DFT results

Calculations on Zn7Pt(O2)8 [R-3, rhombohedral] with r2SCAN yield a calculated density of 6.34 g cm⁻³, an energy relative to competing phases of 342 meV atom⁻¹ and a cohesive energy of 3.27 eV/atom. Calculations on Gd8Nb7O28(PO4) [C2, monoclinic] with HSE06 yield a theoretical band gap with SOC of 5.37 eV. Calculations on Y16HgSi31 [Fmm2, orthorhombic] with r2SCAN yield a formation enthalpy of -0.6 eV/atom. Calculations on the (01-12) surface of Ba6Ni5O15 [R32] with r2SCAN yield a ΔE_H* (r2SCAN) of -2.247 eV.